DFT results

r²SCAN gives monoclinic Be1 N4 Si2 Zn1 in Pc, #7 a crystal density of 4.17 g/cm^3, a formation energy ΔEcp relative to the most competing phases of 31 meV/atom and a cohesive energy of the solid of 5.37 eV atom⁻¹.